Calculations on a (100) slab of tetragonal Ti2Bi (space group I4/mmm) (4.1 Å film) with BEEF-vdW (remark: doubtful: it includes the strain energy of another functional's geometry) yield a surface energy of 1.21 J/m².
Calculations on a (100) slab of tetragonal AlB2P2As (space group I-4m2) (8.6 Å film) with DFT-PBEsol yield a surface energy of 1.22 J/m².
With DFT-PBEsol, we obtain for the (10-11) surface of Y3Se2 (space group R-3c) (8.5 Å film) a surface energy of 0.96 J/m².
With DFT (LDA), we obtain for a (100) slab of monoclinic Ag3Al (space group C2/m) (6.0 Å film) (remark: doubtful: it includes the strain energy of another functional's geometry) a surface energy of 1.35 J/m².